Computed values

When Ca2HgZnSe4 [R3m] (keeping the Ca2HgZnS4 lattice) is calculated with DD-r2SCANH, the theoretical minimum direct energy gap is 2.224 eV.
We ran TM on Zr2Pt2GaSb [I-42d] and found that its directional harmonic mean hole mass ⟨1/mh*⟩⁻¹ is 0.571 m_e.
We ran r2SCAN meta-GGA on Sr4Sb2O [I4mm] (under uniaxial strain of -2% in the [001] direction) (remark: without LO-TO splitting) and found that its top zone-centre optical mode is 295 cm-1.
When LuCuO2 [R-3m] is calculated with r2SCAN meta-GGA, the effective mass of electrons is 0.67 m_e.